Simulation summary

LaLuTaNbO8 (No. 3) was studied in TPSS (remark: doubtful: it includes the strain energy of another functional's geometry), where its energy of mixing from Lu2TaNbO8 and La2TaNbO8 in the P2 structure equals 19.36 meV/atom.